DFT results

GGA-PBE run on Al6 As1 P5 in Pm finished: conduction-band effective mass = 0.31 m_0
GLLB-SC run on Al1 Ga2 O6 Sc1 in Cm, P = 10 GPa finished: conduction-band effective mass = 0.40 m_0